Computed values

IrCoSi$_2$ (Pmc2$_1$) by MACE-MPA-0 (machine-learned potential) -> average volume per atom 13.0 Å^3/atom
Sb2Se2Te, sheet by HSE06 hybrid DFT -> calculated band gap E$_g$ 1.21 eV
ordered Ta$_{0.5}$Nb$_{0.5}$As$_{0.5}$P$_{0.5}$ (Cm), 1 + 1 superlattice by SevenNet-0 (machine-learned potential) -> compression modulus 174 GPa
OsAsP (P2$_1$2$_1$2), 2 + 2 superlattice by DFT (PBEsol) -> direction-averaged hole mass m$_h$ (harmonic mean) 1.119 mₑ, modulus of rigidity (Hill average) 141.1 GPa, Young's modulus (Voigt–Reuss–Hill average) 344.4 GPa, Poisson's ratio (Voigt–Reuss–Hill average) 0.220, polycrystalline P-wave velocity 6.148 km/s, isotropic aggregate V$_S$ 3.683 km/s
Co$_2$NiCu (P2/m) by DFT-LDA -> net magnetic moment μ 0.90 μB/atom
Ba$_2$Bi (I4/mmm) by r2SCAN meta-GGA -> DOS near E$_F$ (about ±0.4 eV) 0.535 states/eV per atom
GaTe, sheet, two layers, turned 180°, Te over a hollow by PBE+D3(BJ) -> calculated E$_g$^dir 1.234 eV
TiMoSiGe (P3m1), 3 + 3 superlattice by DFT (PBE) -> average volume per atom 15.6 Å^3/atom